First-principles data

formula, space group, system, method, remark, result
β-trisilicon tetranitride, -, "C_Si-Vac_N pair, N site type: 3 × Si at mean 1.74 Å, spin polarization 1 μB at q = -2 and 0 μB at q = -3, metastable minimum used for q = -2", r2SCAN + one-dimensional multiphonon theory with HSE06 coupling, "it has rearranged away from the named sites; the same atoms are lower as another defect; the repulsion is overstated; depends on where the coupling is taken; such values missed their lab check badly, and real capture can be far faster", "direct multiphonon electron capture cross-section at 300 K, charge state -2 3.9e-22 cm²"
"hydroxylated monoclinic ZrO2(001), with 7.5 bridging OH per nm²", -, "surface Zr atom (bonded to 6 O, and to N of the adsorbate; 1.0 Å below the adsorbate-free surface's top heavy atom) beside the adsorbed product of the step O-H* + Zr(NMe2)4 → O-Zr(NMe2)3* + HNMe2, coverage 0.93 per nm²", PBEsol ΔSCF on r2SCAN+rVV10 geometries, "its lab check passed, but had no case like this; the product may have lower forms; less sure for a transition metal in a compound", ΔBE(Zr 3d5/2) vs. the substrate peak -0.14 eV
diamond (111) face with all top-layer carbon atoms singly terminated by hydrogen, -, "band of the bend of CH bonded to three C (mixed with the motion of the slab's own bonds; 8 modes per cell) at the reacting site after the step C-H* + Hf(NMe2)4 → C-Hf(NMe2)3* + HNMe2, A_cell = 0.9 nm²", r2SCAN+rVV10, the product may have lower forms, intensity-weighted centroid of the harmonic frequencies 1264 1/cm; harmonic wavenumber with deuterium substituted for hydrogen 1075 1/cm
polar orthorhombic (Pca21) HfO2 with Y on 3.12% of the cation sites and V on 3.12% of the cation sites, -, "stress-free, one quasi-random Hf30YVO64 cell, uniform polarization reversal with oxygen crossing the cation planes, through Pbcm", r2SCAN meta-GGA, the same calculation in r2SCAN+rVV10 missed its lab check; real films switch at far lower fields, "forward-switching intrinsic E_c, from the steepest gradient of the energy–polarization path 17.5 MV/cm; intrinsic coercive field for backward switching, from the steepest slope of the energy path 16.7 MV/cm"
monoclinic hafnium(IV) oxide, -, "Ta_Hf-N_i pair, charge -3, spin 1/2, about C1 symmetry, nucleus: Hf with 7 O at 2.04 to 2.65 Å and 1 N at 2.14 Å, 3.02 Å from the atom with the most spin", HSE06 hybrid DFT, -, N↑ − N↓ in the atom's Voronoi cell 0.037 electrons; atomic d spin population ρ_d (PAW sphere) 0.032 electrons
α-cristobalite SiO2(101) with 4.9 single silanols per nm², -, "band of the bend of OH bonded to Si (mixed with the Si-O stretch of OH bonded to Si; motion of the slab's own bonds; one mode per cell) at the reacting site after the step O-HfCl3* + H → O-HfCl2* + HCl (earlier: HfCl4 binds at O-H and loses Cl as HCl), 1.6 nm² cell", rev-vdW-DF2, not checked against measurements; the product may have lower forms, IR band intensity per simulation cell (electric field along the surface normal) 2.4 km/mol
reaction [Hf(H3SiO4)(OH)(H2O)5]²⁺ + H4SiO4 ⇌ [Hf(H3SiO4)2(H2O)6]²⁺ in aqueous solution, -, "ligand, in any protonation state: silicate", r2SCAN-D4/SMD//B3LYP-D4 with 12 explicit outer waters, "not checked against measurements, and ωB97M-V/SMD's mean absolute error on binding constants is 2.5 log units", base-10 logarithm of the equilibrium constant at 25 °C 0.7
gaseous InH(OMe)2, -, name: hydridodimethoxoindium, binary-encounter-Bethe (BEB) theory on G0W0 levels//ωB97X-D3(BJ), not checked against measurements, total ionization cross section at an incident electron energy of 10 eV 0.0124 Å²; total ionization cross section at an incident electron energy of 12 eV 0.636 Å²; total ionization cross section at an incident electron energy of 15 eV 1.91 Å²; total ionization cross section at an incident electron energy of 20 eV 4.90 Å²; total ionization cross section at an incident electron energy of 30 eV 9.28 Å²; total ionization cross section at an incident electron energy of 50 eV 13.4 Å²
rutile germanium(IV) oxide, -, "As_Ge-Si_Ge pair, charge 0, spin 1/2, about C2v symmetry, nucleus: O with 1 Si at 1.78 Å, 1 Ge at 1.93 Å and 1 As at 1.95 Å, 1.95 Å from the atom with the most spin, mean of 2 alike", HSE06 hybrid DFT, this charge is never the stable one, isotropic hyperfine parameter a for ¹⁷O -88.3 MHz; anisotropic ¹⁷O hyperfine coupling constant b (A∥ = a + 2b) -17.2 MHz; oxygen-17 quadrupole coupling constant (QCC) 7.84 MHz; asymmetry parameter η 0.09; N↑ − N↓ in the atom's Voronoi cell 0.102 electrons; PAW-sphere s spin population of the atom 0.010 electrons
2D Ga2S3 monolayer of the α-In2Se3 structure type, -, "in a form with both metals fourfold, on its own relaxed lattice", r2SCAN+rVV10, not checked against measurements, E − E_polar 80.46 meV per 5-atom cell
"tetragonal HfO2:S (P42/nmc), 1.56% anion-site substitution", -, "Hf32O63S supercell, zero stress", DFT (PBEsol), "not checked against measurements; the tetragonal cell is distorted, and is tetragonal only on average; the cell is held, and may deform if free", orientationally averaged ε_∞ 5.10
dinickel silicide, "Pnma, orthorhombic", "freestanding nanowire (growth direction [010], diameter 0.57 nm), modeled as a periodic Ni6Si3 cell of 9 atoms", RPBE on rescaled r2SCAN geometries, functionals differ widely on its moments, Fermi-level DOS per atom 0.862 states/(eV atom)
zinc monosulfide, "F-43m, cubic", "substitutional Sb on the S site at the (111) intrinsic stacking fault, in the q = -1 charge state", r2SCAN meta-GGA, -, "Bader charge of Sb at the site nearest the fault plane -0.56 e; d_min(Sb–X) at the site nearest the fault plane, X = any neighboring atom 2.481 Å; Bader charge of Sb far from the fault -0.55 e; shortest bond length of Sb in the bulk-like region away from the fault 2.477 Å"
4H-SiC, P63mc, "As on Si's site next to Be on Si's site, 4H polytype, charge 0, spin 1/2, on the hexagonal site of Si and the quasi-cubic site of Si, about C1 symmetry, nucleus: Si with 4 C at 1.86 to 1.90 Å, 1.86 Å from the atom with the most spin, the highest in isotropic coupling's size of 3 such", DD-PBE0 on HSE06 geometries, -, N↑ − N↓ in the atom's Voronoi cell 0.007 electrons
gaseous Zr(OMe)4(SMe2)⁻, -, "doublet, anion of: (dimethyl sulfide)tetramethoxozirconium", ωB97X-D3(BJ), more diffuse functions might bind the anion more; the ion is at best metastable, maximum Hirshfeld spin on an individual OCH₃ fragment 0.09; Hirshfeld spin population on the dimethyl sulfide ligand 0.20
amorphous Ga-Zn oxide (Ga:Zn = 1:1), -, "O atom (bonded to 1 Ga and 3 Zn; 3.94 Å from the defect) at interstitial H (charge -1; as a hydroxyl; nearest metals Ga at 2.4 Å, Zn at 2.5 Å, Zn at 2.5 Å, Ga at 2.8 Å and Ga at 3.0 Å)", LAK on r2SCAN geometries, such values missed their lab check; a learned potential made the glass; metals trap two of the electrons, oxygen-17 quadrupolar coupling C_Q -1.69 MHz
reactant complex of the gas-phase ligand exchange AlHF2 + AlH3 → AlH2F + AlH2F, -, singlet spin state, ωB97X-D3(BJ), -, Al–F separation for the bond created by the reaction 3.65 Å; Al-F MBO (bond formed on reaction) 0.00
bare TiC(100) surface, -, "ordered monolayer of the phosphonic acid C8H19O3P (R-PO(OH)2 → RPO3H* + ½ H2, R = octyl), Γ = 4.29 molecules nm⁻², 2/cell", rev-vdW-DF2, -, "total number of gauche linkages in the tails 0 per cell; number of adsorbate–surface bonds averaged over the molecules 2 per molecule; avg. bond length, adsorbate O to substrate Ti 2.06 Å"
am-Ga2O3, -, "O atom (neighbours Ga at 1.82 Å (which has 4 O), Ga at 1.86 Å (4 O), Ga at 2.13 Å (5 O)), defect-free melt-quenched model 6, after rearrangement to a lower-energy configuration, 1 eV broadening, energies calibrated against the measured peak of ZnO", r2SCAN with a full core hole, not checked against measurements; a learned potential made the glass, oxygen K-edge photoabsorption cross section at peak 1 of 2 0.98 Mb; O K-edge XAS peak cross-section (peak 2 of 2) 0.77 Mb
"La,V-codoped polar orthorhombic ZrO2 (Pca2₁) with 3.12% La and 3.12% V on the cation sites", -, "zero external stress, one Zr30LaVO64 SQS supercell, one domain, index 1 for the long axis and 3 for the polar axis, pointing along P relative to fluorite", DFT-LDA, not checked against measurements, C44 79 GPa; C55 79 GPa; C66 113 GPa
wet-chemical oxidation of the Si-Si bond in the silicon model cluster SiH3-SiH3 by aqueous H2SO5, -, "3 more explicit waters, c(etchant) = 1 mol/L, etchant preassembled, oxidation in one step", DLPNO-CCSD(T)/CBS//B3LYP-D4 plus ωB97M-V/SMD solvation, this method missed its lab check; the change with temperature is unreliable; another saddle is lower in this method, log10(k_Eyring/s⁻¹) per bond at 80 °C with 1 mol/L pre-associated etchant -7.9; log10(k_Eyring/s⁻¹) per bond at 130 °C with 1 mol/L pre-associated etchant -6.4
a-GaZnO (Ga:Zn = 5:1), -, "O atom (neighbours Ga at 1.83 Å (which has 4 O), Ga at 1.92 Å (5 O), Ga at 2.05 Å (5 O)), no defects, quench #6, broadening = 1 eV, energy calibrated to expt. ZnO peak", r2SCAN with half a core hole, not checked against measurements; a learned potential made the glass, oxygen K-edge photoabsorption cross section at peak 1 of 3 1.32 Mb; O K-edge XAS peak cross-section (peak 2 of 3) 0.68 Mb; maximum cross-section of the 3rd of 3 peaks in the O K-edge absorption spectrum 0.66 Mb
"bare cubic TaN(100), distorted", -, "surface Ta atom (bonded to 5 N, and to F of the adsorbate; 0.5 Å below the adsorbate-free surface's top heavy atom; one of 2 alike) beside reacted CF2 (split into C (on N and Ta) and 2 × F (on Ta)), coverage 0.65 per nm²", PBEsol ΔSCF on r2SCAN+rVV10 geometries, "its lab check passed, but had no case like this; the thin slab distorts; the surface is metastable, as it has a lower form; the slab is probably too thin, so it may be 0.4 eV off; its calibration, in a metal, may not carry over; other products may be lower", "E_B(Ta 4f7/2) (E_F = 0, calibrated to one experimental line) 24.12 eV"
"Ge(110), with one H on each top Ge atom, after adsorbing 1.5 H per nm²", -, "reaction H(g) → H(surface), 1.36 nm² cell", r2SCAN+rVV10, "this method missed its lab check on metals; a rebuilt layer, which a real surface needn't reach", mean energy change of the reaction on going from zero to this coverage -2.03 eV
Mn-substituted wurtzite ZnO (25% cation-site substitution), -, "stress-free, Zn36Mn12O48 SQS supercell, one configuration, monodomain", HSE06 hybrid DFT, the same calculation in r2SCAN+rVV10 missed its lab check; an electronic state is unsure, "d33 piezoelectric coefficient 12.2 pm/V; d31 piezoelectric coefficient -5.9 pm/V; d15 piezoelectric coefficient -11.0 pm/V; film piezoelectric modulus d33,f under substrate clamping, along c 6.03 pm/V"
molybdenum monocarbide, "P-6m2, hexagonal", "vacancy-assisted Fe migration, substituting for Mo, as a complex with a vacant Mo site", RPBE on r2SCAN geometries, not checked against measurements; activation energies built on it missed their lab check, "barrier to migration parallel to the (001) plane 2.91 eV; upper bound on the migration barrier for three-dimensional diffusion 3.28 eV; highest transition-state energy among the impurity hops, referenced to the ground-state impurity–vacancy complex 2.26 eV"
tantalum nitride (Ta4N5), "I4/m, tetragonal", "V_N–H complex, symmetry-distinct N site of lowest energy, H–Ta coordination number 5, vacancy creation included, H2 gas and elemental N as reservoirs", r2SCAN meta-GGA, not checked against measurements, solution energy without ZPE correction 2.56 eV; solution energy E_sol including zero-point energy 2.59 eV
Hf2Si2O5N2 in non-crystalline form, -, "reaction Hf-O + H2 → Hf-H + H-O of one molecule with one Hf-O bond, at one 2.11 Å bond picked for a low product, with the attacked Hf bonded to 4 O and 2 N, and the leaving O to 3 Hf at angles of 91° and 122° to the bond", transition-state theory on r2SCAN+rVV10, not checked against measurements; a learned potential made the glass; may be several orders of magnitude too high; the search is unsure in glasses with a metal; no tunnelling or back reaction, "log₁₀ of the elementary-step rate constant in s⁻¹ once the molecule has reached the bond, at 25 °C 5.2; log10 of the reaction rate per bond in s⁻¹ at 25 °C, in equilibrium with the gas at 1 bar -17.8"
NH on Al/Ru-terminated RuAl(110), -, -, r2SCAN+rVV10//rev-vdW-DF2, the same calculation in rev-vdW-DF2 missed its lab check; the slab's lower magnetic state isn't used, formation energy referenced to gas-phase NH3 and H2 -0.63 eV
"cluster-model (Si10, H-capped, (100)-like) edge Si(OH)2-Si bond under oxidation by H2O2 with NH3 in aqueous solution", -, "multi-step oxidation pathway, 3 extra explicit waters, 1 mol L⁻¹ pre-associated etchant", LC-ωPBE-D3(BJ)/SMD//B3LYP-D4, this method missed its lab check, "Gibbs free energy of the reactant complex relative to the separated reactants at 25 °C 11.0 kJ mol⁻¹; free energy of the Si–O bond-forming transition state TS1 relative to the isolated reactants at 25 °C 50.5 kJ mol⁻¹; Gibbs free energy change for forming the intermediate adduct from the separated reactants at 25 °C 31.9 kJ mol⁻¹; TS2 free energy relative to the sum of the isolated reactants (Si-O forms as Si-Si and O-O break with H transfer, T = 25 °C) 65.8 kJ mol⁻¹; relative free energy of the product complex (PC) at 25 °C, with the sum of the isolated reactants set to zero -496.1 kJ mol⁻¹"
zircon-type hafnium(IV) silicate, -, "Y_Hf-H_i pair, energetically preferred configuration in each charge state", r2SCAN meta-GGA, the pair may not be bound; not checked against measurements, "algebraically smallest eigenvalue of P_ij, the elastic dipole tensor, in the -2 charge state with E_F at the valence-band edge (positive if the crystal expands) 11.8 eV; intermediate principal component of the defect elastic dipole in charge state -2, Fermi energy at the valence-band maximum, positive for a defect that expands the host 18.8 eV; highest principal component of the elastic dipole tensor, P_max (charge state -2, Fermi level at the valence band maximum, positive for expansion of the host) 26.4 eV"
short-circuited CoSi2(001)/Hf0.5Zr0.5O2(001)/CoSi2(001) capacitor with a ferroelectric Pca2_1 film and Si-terminated electrodes, -, "8 cation planes thick, ordered alloy, fluorite-type CoSi2 strained to fit the film, abrupt single-domain model, polarization counted from cubic fluorite, with 1/2 O removed and 1/2 N added for each outermost cation at its top interface, polarized away from the top interface", r2SCAN+rVV10, not checked against measurements; the electrode is strained by up to 5.1%, ratio of the out-of-plane polarization in the middle of the film to that of the bulk 101 %